{"formula": "Be1 S4 Zn3", "sg": "No. 160", "case": "under uniaxial strain of +1.6% in the [1-100] direction", "xc": "PBEsol", "strain-induced change in total energy [meV per atom]": 1.440, "axial stress under uniaxial loading (tensile positive) [GPa]": 1.612}
{"formula": "ordered In0.5Ga0.5P0.25As0.75", "sg": "No. 160", "case": "under biaxial strain of +2% in the (10-10) plane", "xc": "PET-OMAD-S (machine-learned potential)", "strain-induced change in total energy [meV per atom]": 6.904, "mean in-plane stress σ∥ (positive = tensile) [GPa]": 2.190}
{"formula": "wolframite-type indium vanadate", "case": "under biaxial strain of -1.5% in the (001) plane", "xc": "r2SCAN+rVV10", "strain-induced change in total energy [meV per atom]": 4.631, "mean in-plane stress σ∥ (positive = tensile) [GPa]": -4.617}
{"formula": "MgYAuGa", "sg": "F-43m", "case": "-1% uniaxial strain along [110]", "xc": "HSE06", "strain-induced change in total energy [meV per atom]": 0.647, "axial stress under uniaxial loading (tensile positive) [GPa]": -0.858}
{"formula": "Rb2BiSbO4", "sg": "C2", "case": "+3% uniaxial strain along [100]", "xc": "r2SCAN", "strain-induced change in total energy [meV per atom]": 1.920, "axial stress under uniaxial loading (tensile positive) [GPa]": 0.965}
{"formula": "aluminum monoxycarbide (Al2CO)", "sg": "No. 166", "case": "(10-10) plane strained biaxially by +2.25%, remaining dimensions unchanged", "xc": "PBEsol", "strain-induced change in total energy [meV per atom]": 13.88, "mean in-plane stress σ∥ (positive = tensile) [GPa]": 9.613}
{"formula": "Cs2RbTlCl4", "sg": "I4/mmm", "case": "+2% uniaxial strain along [001]", "xc": "PBEsol", "strain-induced change in total energy [meV per atom]": 1.341, "axial stress under uniaxial loading (tensile positive) [GPa]": 0.609}
{"formula": "Si2CN4", "sg": "Aea2", "case": "+1.5% shear strain between [001] and [100]", "xc": "PBEsol", "strain-induced change in total energy [meV per atom]": 0.752, "shear stress [GPa]": 1.204}
{"formula": "Be1 S2 Zn1", "sg": "No. 115", "case": "under biaxial strain of +3% in the (001) plane", "xc": "PBEsol", "strain-induced change in total energy [meV per atom]": 10.25, "mean in-plane stress σ∥ (positive = tensile) [GPa]": 3.389}
{"formula": "Ac2Lu2Te5S", "sg": "Cm", "case": "-1.6% biaxial strain in the (010) plane", "xc": "r2SCAN", "strain-induced change in total energy [meV per atom]": 5.441, "mean in-plane stress σ∥ (positive = tensile) [GPa]": -1.679}
{"formula": "scandium oxysulfide (Sc2O2S)", "sg": "No. 164", "case": "uniaxial ε_[0001] = -4.5%, ε⊥ = 0", "xc": "PET-OMat-S+D3(BJ) (machine-learned potential)", "strain-induced change in total energy [meV per atom]": 20.78, "axial stress under uniaxial loading (tensile positive) [GPa]": -11.65}
{"formula": "K2 Se4 Tl1 V1", "sg": "No. 121", "case": "under uniaxial strain of +1% in the [001] direction", "xc": "PBEsol", "strain-induced change in total energy [meV per atom]": 0.501, "axial stress under uniaxial loading (tensile positive) [GPa]": 0.544}